DFT results

GGA-PBEsol predicts that a (11-20)-oriented trigonal Na₂PdC₂ surface (No. 164) (film 6.7 angstroms in thickness) has an electron affinity of 3.47 eV.
AM05 gives the (110) surface of HfNF (F-43m) (12.7 Å film) (remark: doubtful: it includes the strain energy of another functional's geometry) a γ_surf of 1.12 J/m².
PET-MAD-S 1.6 (machine-learned potential) predicts that a neutral As-on-Sb antisite (As_{Sb}) in CuPt-ordered GaAs₀.₅Sb₀.₅ (relative to the pure elements, supercell of 28 atoms) has an E_form of -0.47 eV.
GGA-PBE gives I at the Se position (I_{Se}) (site 2 of 5) in monoclinic Hf₃ZrSe₅Te₃ (No. 6) (1 of 10 replaced) (remark: doubtful: it includes the strain energy of another functional's geometry) an energy of substitution of 0.45 eV.
DFT-LDA gives Sb at the Sn position (Sb_{Sn}) in orthorhombic ordered Sn₀.₅Ge₀.₅Se (No. 26) (with 25% antimony and -0.5% equibiaxial strain parallel to (001) in the ordered crystal's frame) a calculated largest eigenvalue gap in the neighborhood of the Fermi level of 0.221 eV and a calculated ε(lowest unoccupied) − ε(highest occupied) of 0.000 eV.
r²SCAN gives monoclinic BaSrPd₄As₄ (No. 12) an electronic density of states near the Fermi level (within about 0.4 eV) of 0.439 states/eV per atom.
DFT-LDA gives Al at the Ge position (Al_{Ge}) (site 2 of 3) in monoclinic ordered Ge₁.₅Si₁.₅N₄ (No. 6) (1 of 6 replaced) (remark: doubtful: it includes the strain energy of another functional's geometry) an energy of substitution of -0.92 eV.
GGA-PBEsol gives a (010)-oriented monoclinic InGaAl₂Sb₄ surface (No. 8) (film 8.8 angstroms in thickness) an E_vac − E_VBM of 4.74 eV.
GGA-PBE gives a (11-20)-oriented rhombohedral In₂GaAl₂As₅ surface (No. 160) (film 8.4 angstroms in thickness) a calculated minimum direct band gap of 1.173 eV.
GGA-PBEsol gives a (110)-oriented L21 Co₂FeAl surface (film 4.0 angstroms in thickness) a workfunction of 4.80 eV.
GGA-PBEsol gives Co2NiSi6 (Immm) an electronic density of states near the Fermi level (within about 0.2 eV) of 0.233 states/eV per atom.
PBE+D3(BJ) predicts that a (11-20)-oriented rhombohedral ordered Cd₀.₅Zn₀.₅S surface (No. 160) (film 7.9 angstroms in thickness) (remark: doubtful: it includes the strain energy of another functional's geometry) has a γ_surf of 0.55 J/m².
GGA-PBE predicts that a (010)-oriented orthorhombic TiRuO₄ surface (No. 65) (film 6.7 angstroms in thickness) has a workfunction of 5.76 eV.
DFT-LDA predicts that the (001) surface of ZrSi2 (Cmcm) (9.2 Å film) has a workfunction of 4.54 eV. Experimentally, ZrSi2 (Cmcm) has a work function of 3.95 eV.
GGA-PBEsol gives a neutral Nb vacancy in YNbB4 (Pmmm) (24-atom cell) an electronic density of states near the Fermi level (within about 0.4 eV) of 0.228 states/eV per atom.
revTPSS predicts that a (110)-oriented slab of HgTe (ca. 12 Å thick, outermost tellurium exchanged for sulfur) has an electron affinity of 5.02 eV.
GGA-PBE predicts that orthorhombic KHg₂ (No. 74) has an electronic density of states near the Fermi level (within about 0.2 eV) of 0.512 states/eV per atom.
GGA-PBE gives a neutral vacant N site (Va_{N}) (site 3 of 3) in monoclinic In₂Ga₂N₃As (No. 6) (32-atom simulation cell) (remark: doubtful) a total spin moment per cell of 0.130 μB and a maximum local spin moment of 0.010 μB.
GGA-PBEsol predicts that HfTaC2 (Cm) has an E_f of -0.89 eV/atom.
PBE+D3(BJ) gives monoclinic ordered W₀.₅Mo₀.₅S₂ (No. 6) an a-axis length of 5.467 Å, a b of 3.156 Å and a unit-cell edge length c of 6.289 Å.
GGA-PBEsol gives the (11-20) surface of Al2NP (P3m1) (10.5 Å film) (remark: doubtful: it includes the strain energy of another functional's geometry) a γ_surf of 0.30 J/m².
GGA-PBE gives a neutral vacant O site (Va_{O}) (site 2 of 3) in thortveitite-type In₂Si₂O₇ (relative to the pure elements, supercell of 33 atoms) an E_form of 5.10 eV.
HSE06@PBE gives a (0001)-oriented hexagonal Na₃P surface (No. 194) (film 4.4 angstroms in thickness) (remark: doubtful: the k-mesh, or the interpolation on it, may be too coarse) an electron affinity of 1.97 eV.
r²SCAN predicts that a (110)-oriented orthorhombic Ga₃AsSb₂ surface (No. 36) (film 4.1 angstroms in thickness) has an E_vac − E_VBM of 5.49 eV.